First-principles data

NaNiHf2F11 (C2/m, #12) | PBE+U | magnetic moment: 0.1 Bohr magnetons per atom
HfTiFe2H2 (Amm2, #38) | PBEsol | magnetic moment: 0.1 Bohr magnetons per atom
MnFe3 (P2/m) | rSCAN | magnetic moment: 2.9 Bohr magnetons per atom
LiLaV3O8 (P3, #143) | PBE+U | magnetic moment: 0.2 Bohr magnetons per atom
Ba2ZrMoO6 (Fm-3m, #225) | r2SCAN | magnetic moment: 0.2 Bohr magnetons per atom
NaNdO2 (I4_1/amd, #141), fixed NaGdO2 cell | HSEsol | magnetic moment: 0.8 Bohr magnetons per atom
VPtTe4 (P2/m), +1.5% uniaxial strain along [001], other dimensions held | PBE+D3(BJ) | magnetic moment: 0.3 Bohr magnetons per atom
Ca4In2Mn2O11 (P4/mmm, #123) | PBE (remark: not the ground state) | magnetic moment: 0.3 Bohr magnetons per atom
Cs2MnSnTe4 (Fddd, #70), +3.6% strain along the [010] axis, no transverse cell relaxation | BLYP | magnetic moment: 0.6 Bohr magnetons per atom
Ti3Se4 (C2/m, #12), sheared by +3% between the [001] and [010] axes | vdW-DF-cx | magnetic moment: 0.1 Bohr magnetons per atom
WMoFeB2 (Cmmm, #65) | r2SCAN | magnetic moment: 0.5 Bohr magnetons per atom
Na2H4NiSe2O10 (P-1, #2), -2% biaxial strain parallel to (100) | PBE | magnetic moment: 0.1 Bohr magnetons per atom